Computed values

According to revTPSS, a neutral N-site vacancy (next to 1 Ge and 2 Si) in GeSiN₂O (Cm, monoclinic) (30-atom supercell, referenced to the pure elements) (remark: doubtful: it includes the strain energy of another functional's geometry) has an energy of formation of 4.25 eV.
According to MACE-MPA-0 (machine-learned potential), a neutral K vacancy in K2TaNbO6 (P4/mmm) (40-atom cell, from the pure elements) has an energy of formation of 3.33 eV.
According to PET-MAD-S 1.6 (machine-learned potential), a neutral W-site vacancy in WP (P6̄m2, hexagonal) (P-rich case, periodic cell with 36 atoms) has an energy of formation of -0.49 eV.
At the DFT (PBE) level, a neutral Ge-site vacancy in rhombohedral GeTe (in-plane strain: -1.5% biaxial, plane: (0001), cell size: 32 atoms, μ_Ge at the Ge-rich limit) (remark: doubtful: it includes the strain energy of another functional's geometry) shows an energy of formation of 0.24 eV.
At the DFT (PBE) level, a neutral Se-site vacancy (site 5 of 5) in Pt₃TeSe₅ (P3m1, trigonal) (36-atom supercell, referenced to the pure elements) (remark: doubtful: it includes the strain energy of another functional's geometry) shows an energy of formation of 1.51 eV.
According to PET-OMat-S (machine-learned potential), a neutral Ti vacancy in TiPBr (P3m1) (27-atom cell, from the pure elements) (remark: doubtful: it includes the strain energy of another functional's geometry) has an energy of formation of 3.43 eV.
According to PBE+D3(BJ), a neutral H interstitial in trigonal Te (P3121) (27-atom cell, from the pure elements) (remark: doubtful) has an energy of formation of 0.92 eV.
At the revTPSS level, a neutral C-site vacancy (next to 4 Si) in HfSi₄C₅ (I4̄, tetragonal) (40-atom supercell, referenced to the pure elements) (remark: doubtful: it includes the strain energy of another functional's geometry) shows an energy of formation of 3.67 eV.
According to DFT (PBEsol), a neutral Hf interstitial in ε-HfH2 (I4/mmm) (24-atom cell, H-rich) has an energy of formation of 10.75 eV.
At the vdW-DF level, a neutral Pt-site vacancy in half-Heusler PtMgSb (24-atom supercell, referenced to the pure elements) (remark: doubtful: it includes the strain energy of another functional's geometry) shows an energy of formation of 1.57 eV.
According to DFT (r2SCAN), a neutral In vacancy in In4Sb3P (P-43m) (32-atom cell, from the pure elements) (remark: doubtful) has an energy of formation of 2.51 eV.
According to DFT (r2SCAN), a neutral Si-site vacancy (next to 3 Mo, 5 Si and 2 W) in MoW₂Si₆ (Fmmm, orthorhombic) (27-atom supercell, referenced to the pure elements) has an energy of formation of 2.80 eV.